Computed values

With r2SCAN meta-GGA, we obtain for the (100) surface of TiVC (I-42d) a surface energy of 2.84 J/m2.

Calculations on Cu10Hg3Cd2Sn5S20(001) surface (#5) with r2SCAN meta-GGA yield a surface energy of 0.44 J/m2.

With r2SCAN+rVV10, we obtain for AgCuIn2Te2Se2(110) surface (#5) a surface energy of 0.47 J/m2.

With r2SCAN+rVV10, we obtain for BaGa4(100) surface (#139) a surface energy of 0.92 J/m2.

With r2SCAN meta-GGA, we obtain for the (023) surface of HfMoAl (Cmcm) a surface energy of 2.32 J/m2.

Calculations on the (110) surface of ullmannite-type IrSbSe (P213) with r2SCAN meta-GGA yield a surface energy of 1.53 J/m2.

Calculations on the (1-10) surface of KCd4Ga5S12 (P1) with r2SCAN+rVV10 yield a surface energy of 0.61 J/m2.

With r2SCAN+D4, we obtain for Ga2ZrI6(0001) surface (#148) a surface energy of 0.08 J/m2.

With r2SCAN meta-GGA, we obtain for the (131) surface of Sc5NbN6 (C2/m) a surface energy of 1.41 J/m2.

Calculations on Ca2YNbO6(111) surface (#14) with r2SCAN meta-GGA yield a surface energy of 1.21 J/m2.

With r2SCAN meta-GGA, we obtain for BiGa15Te8Se32(110) surface (#82) a surface energy of 0.22 J/m2.

With r2SCAN meta-GGA, we obtain for alpha-NaVO3(20-1) surface a surface energy of 0.48 J/m2.

With r2SCAN meta-GGA, we obtain for Sn4Se3S(110) surface (#31) a surface energy of 0.13 J/m2.

Calculations on the (0001) surface plane of ikunolite (Bi4S3) with r2SCAN+rVV10 yield a surface energy of 0.19 J/m2.

With r2SCAN meta-GGA, we obtain for ZnNiGeO4(001) surface (#91) a surface energy of 1.28 J/m2.

With r2SCAN meta-GGA, we obtain for TaVW(211) surface (#74) a surface energy of 3.40 J/m2.